First-principles data

formula  case  theory  electron affinity [eV]
3R-zirconium dichloride  atomically thin sheet, thickness of 3 layers  PBE+rVV10L  3.13